{"compound": "V2F9", "space_group": "No. 14", "method": "r2SCAN+rVV10", "atomic volume [A^3/atom]": 12.6}